Computed values

compound  case  theory  remark  co-adsorption energy of both molecules before reaction (negative if bound) [eV]  reaction energy (from the separated reactants to the separated products) [eV]  reaction energy (from the separated reactants to the adsorbed products, before desorption) [eV]
α-cristobalite SiO2(101) with 4.9 F per nm²  etch step (*O)2SiF2 + HF(g) + HF(g) → (*O)SiF3 + *OH + HF(g) (HF breaking the Si-O back bond, with a second HF as the proton's relay; once the site has reacted with 1 HF), 1.63 nm² cell  HSE06-D3(BJ)//r²SCAN+rVV10 with a CCSD(T) cluster correction  not checked against measurements  -0.50  -0.13  -0.34